First-principles data

| crystal | symmetry | case | method | remark | result |
|---|---|---|---|---|---|
| AgZnBi | Cmcm, #63 | - | rev-vdW-DF2 | - | DOS near E_F (about ±0.2 eV) 0.342 states/eV per atom |
| WGaCl₆ | F-43m, #216 | - | PBEsol | - | DOS near E_F (about ±0.2 eV) 0.867 states/eV per atom |
| Y₃Ga₂SiGe | Cm, #8 | - | PBEsol | - | DOS near E_F (about ±0.2 eV) 0.529 states/eV per atom |
| LaYNi₄Si₄ | Cmmm, #65 | - | mBEEF | - | DOS near E_F (about ±0.2 eV) 0.654 states/eV per atom |
| ZrTi₂Se₆ | C2/m, #12 | +2% biaxial strain in the (001) plane | LDA | - | DOS near E_F (about ±0.2 eV) 0.237 states/eV per atom |
| Ag4Cu3Al | I4/mmm | - | HSE06 | - | DOS near E_F (about ±0.2 eV) 0.201 states/eV per atom |
| Ta2WB6 | R-3m | - | HSE06 | - | DOS near E_F (about ±0.2 eV) 0.293 states/eV per atom |
| Ta4Os | I4/m | - | HSE06 | - | DOS near E_F (about ±0.2 eV) 0.462 states/eV per atom; shear modulus (VRH average) 100.1 GPa; Young's modulus E in the Hill approximation 264.5 GPa; elastic modulus C11 351.9 GPa; elastic modulus C12 175.4 GPa; elastic modulus C13 194.5 GPa |
| Ag2NiAu | P4/mmm | at 1.5 GPa | PBEsol | doubtful: the average over energy may be far from the value at the Fermi level itself, and can even change the other way | DOS near E_F (about ±0.2 eV) 0.624 states/eV per atom |
| CoFe6 | R-3m | - | r2SCAN-L | - | DOS near E_F (about ±0.2 eV) 1.670 states/eV per atom |
| Ni₃Cu₂Zn₃ | Immm, #71 | +1.5% biaxial strain in the (001) plane | PBEsol | - | DOS near E_F (about ±0.2 eV) 0.398 states/eV per atom; total energy per atom referenced to zero strain 5.154 meV atom⁻¹; mean in-plane stress σ_∥ (positive = tensile) 4.711 GPa |
| Zr₅C₄O | Immm, #71 | - | r2SCAN | - | DOS near E_F (about ±0.2 eV) 0.196 states/eV per atom; shear modulus (VRH average) 166.5 GPa; Young's modulus E in the Hill approximation 400.5 GPa; Voigt-Reuss-Hill Poisson ratio ν_VRH 0.203; longitudinal sound speed in the polycrystalline material 8.170 km s⁻¹; shear sound speed (polycrystalline) 4.990 km s⁻¹ |
| LaOs₂Hg₂C | P4/mmm, #123 | on the lattice of LaOs2Zn2C | r2SCAN | - | DOS near E_F (about ±0.2 eV) 0.461 states/eV per atom |
| Sr2HfTiSe6 | P4mm | at 0.5 GPa | HSE06 | - | DOS near E_F (about ±0.2 eV) 0.079 states/eV per atom |
| NbMo | C2/m, #12 | - | WC | - | DOS near E_F (about ±0.2 eV) 0.648 states/eV per atom |
| PtTaNbTe₆ | Cm, #8 | -1.5% biaxial strain in the (001) plane | rVV10 | - | DOS near E_F (about ±0.2 eV) 0.241 states/eV per atom; total energy per atom referenced to zero strain 2.936 meV atom⁻¹; mean in-plane stress σ_∥ (positive = tensile) -1.189 GPa |
| Y2Au5P2 | P4/mmm | - | r2SCAN | - | DOS near E_F (about ±0.2 eV) 0.428 states/eV per atom |
| Zr4NbCN4 | R3m | - | PBEsol | - | DOS near E_F (about ±0.2 eV) 0.317 states/eV per atom |
| Hf₃Sn | Pm-3n, #223 | on the lattice of Nb3Sn | HSE06 | - | DOS near E_F (about ±0.2 eV) 0.758 states/eV per atom |
| ScTi₂N₃ | P-3m1, #164 | - | rMS-RPBEl | - | DOS near E_F (about ±0.2 eV) 0.317 states/eV per atom |
| Mn₃Pt₂Fe₃ | R-3m, #166 | at 3 GPa | HISS | not the ground state; doubtful: the run may have ended in a false, metastable or unconverged electronic or spin state | DOS near E_F (about ±0.2 eV) 0.205 states/eV per atom; spin polarization near the Fermi level 13.75 %; highest spin moment of any atom 4.016 Bohr magnetons |
| UPdGa | P-62m, #189 | - | BEEF-vdW | - | DOS near E_F (about ±0.2 eV) 1.625 states/eV per atom; spin polarization near the Fermi level 61.76 %; highest spin moment of any atom 2.269 Bohr magnetons |
| Ti2MoGe6 | C222 | on the lattice of V2MoGe6 | r2SCAN+D3(BJ) | - | DOS near E_F (about ±0.2 eV) 0.284 states/eV per atom |
| Ti2Al2WRu3 | P4mm | - | r2SCAN | - | DOS near E_F (about ±0.2 eV) 0.604 states/eV per atom; shear modulus (VRH average) 85.48 GPa; Young's modulus E in the Hill approximation 226.4 GPa; elastic modulus C11 337.6 GPa; elastic modulus C12 167.1 GPa; elastic modulus C13 165.1 GPa |